Computed values

ordered Mg0.5Zn0.5O(11-20) surface [R3m], film thickness 6.5 Å
functional: DFT (PBE)
remark: doubtful: it includes the strain energy of another functional's geometry
specific surface energy: 1.13 J/m2

Al2As2GaP(100) surface [Imm2], film thickness 5.9 Å
functional: PET-OMat-S (machine-learned potential)
specific surface energy: 0.74 J/m2

WGeSi [I4mm], (110) surface, 4.6 Å film
functional: PET-MAD-S 1.6 (machine-learned potential)
specific surface energy: 1.91 J/m2

CuP2(001) surface [P2_1/c], film thickness 10.3 Å
functional: DFT (PBE)
remark: doubtful: it includes the strain energy of another functional's geometry
specific surface energy: 1.15 J/m2

alpha-Ca(110) surface, film thickness 13.5 Å
functional: DFT (PBE)
remark: doubtful: it includes the strain energy of another functional's geometry
specific surface energy: 0.56 J/m2

Hf2CoAuSn2 [R3m], (11-20) surface, 4.4 Å film
functional: DFT-LDA
remark: doubtful: it includes the strain energy of another functional's geometry
specific surface energy: 1.95 J/m2

PtNiSi2 [P4mm], (110) surface, 6.9 Å film
functional: DFT-LDA
remark: doubtful: it includes the strain energy of another functional's geometry
specific surface energy: 1.08 J/m2

AlCV2 MAX phase(10-10) surface [P6_3/mmc], film thickness 7.6 Å
functional: MACE-MPA-0 (machine-learned potential)
specific surface energy: 3.03 J/m2